{"formula": "BaSrZrNbO6", "sg": "F-43m", "case": "neutral Zr_Sr, pure-element reservoirs, 40-atom supercell", "xc": "PET-OMAD-S (machine-learned potential)", "ΔEf [eV]": 5.74}
{"formula": "ordered PbHf0.5Ti0.5O3", "sg": "I4mm", "case": "neutral H_i, pure-element reservoirs, 30-atom supercell", "xc": "DFT (PBE)", "ΔEf [eV]": 1.35}
{"formula": "TaWSe4", "sg": "P-6m2", "case": "neutral V_Se (next to 3 Ta), pure-element reservoirs, 24-atom supercell", "xc": "PET-OMAD-S (machine-learned potential)", "remark": "doubtful: it includes the strain energy of another functional's geometry", "ΔEf [eV]": 2.88}
{"formula": "B2NAs", "sg": "P-4m2", "case": "neutral As-on-N antisite, 32-atom cell, from the pure elements", "xc": "r2SCAN+rVV10", "remark": "doubtful: it includes the strain energy of another functional's geometry", "ΔEf [eV]": 0.14}